Task: estimate the transition-state theory on RPBE//r2SCAN+rVV10 result for the reaction O-Y(MeCp)2* + O3 → O-Y(MeCp)(MeCpO3)* (oxidant's insertion; following O-H* + Y(MeCp)3 → O-Y(MeCp)2* + MeCpH; the grafted Y is bonded to one O and one OH of the surface) on hydroxylated α-cristobalite SiO2(101) with 4.9 single silanols per nm² (1.63 nm² cell) (remark: not checked against measurements; an electron probably moves on adsorption; its electronic state is in doubt; one determinant describes ozone poorly; the surface has already gained unpaired spins).
Answer: log10(k/s⁻¹) from the adsorbed state at 100 °C 5.4, log10(k/s⁻¹) from the adsorbed state at 200 °C 6.6, log10(k/s⁻¹) from the adsorbed state at 300 °C 7.5 and log10(k/s⁻¹) from the adsorbed state at 400 °C 8.0

Task: estimate the HISS result for an extra H₂O molecule, whole or dissociated into two OH groups, in amorphous Ga-Zn oxide (Ga:Zn = 1:2) (at a site beside a void where it rests at charge 0 as two hydroxyls, with O bonded to Zn at 1.98 Å, Zn at 2.00 Å, Zn at 2.11 Å, and O bonded to Zn at 1.89 Å, Zn at 1.94 Å, Zn at 2.22 Å) (remark: a learned potential made the glass; not checked against measurements, and a related check on crystals missed; one site in one model).
Answer: reaction energy for dissociation of the molecule into two hydroxyls -0.85 eV

Task: estimate the HSE06 result for extra Ga atom at an interstitial site near the amorphous Al2O3/amorphous InGaZn4O7 interface (0.2 Å into the amorphous Al2O3 from interface 1, bonded to 4 O at charge +3, bonded to 3 O + 2 Zn at charge +1, Fermi level at the VBM of amorphous InGaZn4O7, against α-Ga) (remark: one site in one model; not converged with the cell's size; a hybrid's energy for a metal is a doubtful reference; not checked against measurements).
Answer: defect formation energy in charge state +2 -3.46 eV

Q: What does PBEsol on r2SCAN geometries give for a cadmium atom occupying a scandium lattice site (Cd_Sc) in cubic ScAl in Pm-3m, no. 221 (remark: not checked against measurements)?
A: The defect formation energy of dissolved Cd, chemical potentials fixed by bulk Cd and bulk Sc is 1.17 eV.

Q: What does harmonic transition-state theory on r2SCAN+rVV10//rev-vdW-DF2 give for the reaction Al(CH3CH(CH2)CH3)(iPr-amd)* → Al(iPr-amd)* + CH3CH(CH2)CH3* on Al-terminated NiAl(100) (iPr-amd: N,N'-diisopropylacetamidinate) (remark: the same calculation in rev-vdW-DF2 missed its lab check on barriers)?
A: The log₁₀ of the forward rate constant k_f (s⁻¹) at 200 °C is -3.3, the log₁₀ of the forward rate constant k_f (s⁻¹) at 300 °C is -0.4, the log₁₀ of the forward rate constant k_f (s⁻¹) at 400 °C is 1.6 and the log10 of the reverse reaction rate per site in s⁻¹ at unit coverages and 300 °C is -2.1.

Q: What does r2SCAN + harmonic transition-state theory give for I migration by the interstitial mechanism in Ni2Al3 in P-3m1 (at rest I takes a site of Al and pushes that atom out, in the fastest direction, along [001], under 1 bar of I2, as if the solution stayed dilute and no compound formed) (remark: not checked against measurements; the lowest interstitial has a host atom off its site, which may take a high barrier to reach; in the undisturbed crystal it would dissolve less, bind to vacancies much more strongly and perhaps move faster; one saddle of the network is mostly a move of host atoms, with an assumed prefactor; reaching this path from the most stable site may cost more)?
A: The log10 P (permeability in atoms/m/s, T = 100 °C) is -63.3, the log10 P (permeability in atoms/m/s, T = 400 °C) is -27.5 and the log10 P (permeability in atoms/m/s, T = 800 °C) is -10.7.

Task: estimate the HSE06 result for an O vacancy near the interface of Al2O3 on As-terminated GaAs(001) (2.2 Å into the amorphous Al2O3 from interface 1, the upper As-terminated (001) face of GaAs against Al2O3, at a site bonded to 4 Al) (remark: one site in one model; a nearby site is lower; a lower state of another sort isn't counted; includes a wider rearrangement of the stack; not converged with the cell's size; a lower structure may be missing; this method missed its lab check).
Answer: Hubbard U of the defect level, U_eff, with q = +1 as the middle charge state -0.01 eV

Q: What does r2SCAN give for an O atom (bonded to 2 In and 1 Zn; 3.92 Å from the defect) at an O vacancy (charge +2; the missing O was bonded to 3 In and 1 Zn; nearest metals In at 2.2 Å, Zn at 2.2 Å, In at 2.5 Å, In at 2.5 Å and Zn at 3.2 Å) in amorphous indium zinc oxide with an atomic In:Zn ratio of 1:2 (remark: such values missed their lab check; a learned potential made the glass; includes a lasting rearrangement of the glass)?
A: The oxygen-17 quadrupolar coupling C_Q is 4.56 MHz and the quadrupole asymmetry parameter η is 0.04.